| Compound | Symmetry | Functional | Remark | Result |
|---|---|---|---|---|
| As2OYb4 | I4/mmm, #139 | DFT (r2SCAN) | - | mean Bader basin volume (Yb) 17.0 Å³; mean Bader basin volume (As) 36.7 Å³; mean Bader basin volume (O) 12.2 Å³ |
| Ag4Cl12CsMn3 | R32, #155 | r2SCAN+U+rVV10 | - | electrons per atom (filled shells, Cs 5p) 6.0; band centre from the Fermi level (filled shells, Cs 5p) -7.20 eV; electrons per atom (filled shells, Ag 4d) 9.9; band centre from the Fermi level (filled shells, Ag 4d) -2.09 eV; electrons per atom (filled shells, Mn 3d) 5.2; band centre from the Fermi level (filled shells, Mn 3d) -3.32 eV |
| Rb3Ag2CdCl9 | P-3m1 | r2SCAN+rVV10 | - | width of hyperbolic range 0.00 eV; mean interband ε2 from 800 to 2500 nm 7.0 |
| CaY2Ag3In3 | Amm2 | DFT (r2SCAN) | - | elastic constant (C11) 65.1 GPa; elastic constant (C12) 65.7 GPa; elastic constant (C13) 60.8 GPa; elastic constant (C22) 110 GPa; elastic constant (C23) 39.6 GPa; elastic constant (C33) 113 GPa |
| PdRu2Ti3 | P4/mmm, #123 | DFT (r2SCAN) | - | quadrupole coupling size (Pd) 30.8 MHz; highest NQR line (Pd) 9.25 MHz |
| LuOAt | P4/nmm | r2SCAN+rVV10 shifted to the HSE06 gap | - | refractive index at long wavelengths 2.32; electronic permittivity 5.39; refractive index at 589 nm 2.42; birefringence at long wavelengths 0.177; birefringence at 589 nm 0.217; Abbe number 18 |
| Ca2Pd2Sb | C2/c, #15 | DFT (r2SCAN) | metallic, and in good metals electrons carry most of the heat | bulk over shear modulus 2.65; longitudinal sound speed 4.14 km/s; transverse sound speed 2.07 km/s; mean sound speed 2.33 km/s; Debye temperature 245 K; minimum lattice thermal conductivity 0.58 W/(m K) |
| LaSnBi | Cmcm | r2SCAN+rVV10 | - | bulk modulus 57 GPa |
| CuNiRhSr | R3m, #160 | DFT (r2SCAN) | - | volume 19.6 Å³/atom |
| HfPtZn2 | F-43m | DFT (r2SCAN) | - | interband ε2 (0.5 eV) 0.43; interband ε2 (0.75 eV) 4.7; interband ε2 (1 eV) 25; interband ε2 (1.25 eV) 38; interband ε2 (1.5 eV) 44; interband ε2 (2 eV) 15 |
| CsMnS4U | P2_1/m, #11 | r2SCAN+rVV10 | - | magnetisation 0.38 T; spin polarisation at Fermi level 100 % |
| Mg9Pt4Sc11 | Cmmm, #65 | DFT (r2SCAN) | - | formation energy -0.53 eV/atom |
| Ba2CaSn6 | P-3m1 | DFT (r2SCAN) | - | interband ε2 (0.5 eV) 76; interband ε2 (0.75 eV) 30; interband ε2 (1 eV) 20; interband ε2 (1.25 eV) 18; interband ε2 (1.5 eV) 18; interband ε2 (2 eV) 21 |
| copper(I) tetrabromoaluminate | P-42c, #112 | r2SCAN+rVV10 | - | elastic constant (C11) 25.4 GPa; elastic constant (C12) 9.4 GPa; elastic constant (C13) 17.2 GPa; elastic constant (C33) 31.8 GPa; elastic constant (C44) 16.0 GPa; elastic constant (C66) 8.8 GPa |
| Ba2Mg3Ag2 | C2/m | DFT (r2SCAN) | - | mean Bader basin volume (Ba) 33.2 Å³; mean Bader basin volume (Mg) 17.9 Å³; mean Bader basin volume (Ag) 45.0 Å³ |
| Hf3Rh2Sn3 | P-62m, #189 | DFT (r2SCAN) | - | colour CIELAB (L*) 77; colour CIELAB (a*) 3; colour CIELAB (b*) 0.00; colour CIELAB (C*) 3 |